Calculated properties

Ru(0001) (clean surface), surface Ru atom (bonded to 9 Ru, and to Si of the adsorbate; level with the adsorbate-free surface's top heavy atom) beside reacted SiMeCl3 (split into CH3Cl2Si (on Ru) and Cl (on Ru)), coverage 0.99 per nm² by RPBE ΔSCF on r2SCAN+rVV10 geometries (remark: its lab check passed, but had no case like this; other products may be lower) → core-level Ru 3d5/2 binding energy (from the Fermi level, calibrated to one measured line) 279.59 eV, core-level Ru 3d5/2 binding-energy shift (relative to the substrate's own line) -0.40 eV